Calculated properties

[HSE06 + spin-orbit coupling] Al0.0625Ga0.9375As0.8125P0.1875/Al0.875Ga0.125As0.8125P0.1875 on GaAs(001): ΔEc (Al0.875Ga0.125As0.8125P0.1875 relative to Al0.0625Ga0.9375As0.8125P0.1875) = -0.063 eV, ΔEv (Al0.0625Ga0.9375As0.8125P0.1875 relative to Al0.875Ga0.125As0.8125P0.1875) = 0.487 eV, calculated energy gap of Al0.0625Ga0.9375As0.8125P0.1875 = 1.525 eV, calculated energy gap of Al0.875Ga0.125As0.8125P0.1875 = 1.949 eV
[DFT-r2SCAN] Si (001) covered by GdSi, with Ba segregated at the interface: interfacial energy per unit area (γ_int) = 0.61 J m-2
[DFT-r2SCAN] 6H-SiC (000-1) covered by Hf2Ga: interfacial energy per unit area (γ_int) = 0.79 J m-2
[r2SCAN+rVV10 with HSE06 band edges] hexagonal Nb3Se4 (10-10) on top of cubic CaTe (100) (remark: this method failed a lab check: a barrier's change between two metals on one substrate): electron injection barrier = 0.67 eV, hole injection barrier = 1.36 eV
[r2SCAN+rVV10] film of tetragonal LaOF (001) on SiC (110) [F-43m]: work of separation (WoS) = 1.96 J m-2, shortest nearest-neighbour distance across the interface = 1.72 Å, interface dipole potential step ΔV = -2.41 eV
[r2SCAN+rVV10 with HSE06 band edges] 1L-phosphorene/Ta (110) interface (remark: the sheet didn't stay whole; this method failed a lab check: a barrier's change between two contacts, against spectra): electron injection barrier = 0.348 eV, hole injection barrier = 1.17 eV
[DFT-r2SCAN] Ge (110) covered by Zr3Au: interfacial energy per unit area (γ_int) = -0.92 J m-2
[r2SCAN+rVV10] film of tetragonal BaSrTi2O6 (110) [perovskite (100)] on cubic Cu3TaS4 (100): shortest nearest-neighbour distance across the interface = 1.82 Å
[r2SCAN with HSE06 band edges] crystalline Zr3ScC4/HfO2 stack (remark: a learned potential made the glass; doubtful): hole injection barrier = 4.546 eV
[r2SCAN+rVV10] film of cubic LaTe (100) on cubic C (100): shortest nearest-neighbour distance across the interface = 2.37 Å
[DFT-r2SCAN] amorphous Mg2Sc2O5 on monolayer WS2 (remark: a learned potential made the glass; this method failed its lab check): volumetric mass density of the gate dielectric = 3.302 g cm⁻³, ε∞ of the gate dielectric = 3.541
[r2SCAN+rVV10] film of SiC (110) [F-43m] on trigonal TiS2 (0001): work of separation (WoS) = 0.59 J m-2, shortest nearest-neighbour distance across the interface = 2.31 Å, interface dipole potential step ΔV = -0.28 eV
[DFT-HSE06] cubic SiGe (110)/tetragonal CuInSe2 (110) heterojunction (remark: not checked against measurements): ΔEv (SiGe relative to CuInSe2) = 0.46 eV, ΔEc (SiGe relative to CuInSe2) = 0.74 eV
[r2SCAN+rVV10 with HSE06 band edges] tetragonal BaCu2O2 (100)/rhombohedral ZnSnF6 (01-12) heterojunction: ΔEv (BaCu2O2 relative to ZnSnF6) = 5.40 eV, ΔEc (BaCu2O2 relative to ZnSnF6) = 1.66 eV
[r2SCAN with HSE06 band edges] N-terminated diamond (001) covered by V2C (remark: this method failed its lab check): electron injection barrier = 3.41 eV, hole injection barrier = 1.88 eV
[r2SCAN+rVV10 with HSE06 band edges] hexagonal WS2 (0001)/tetragonal BaTiO3 (100) heterojunction: ΔEv (WS2 relative to BaTiO3) = 1.61 eV, ΔEc (WS2 relative to BaTiO3) = -0.17 eV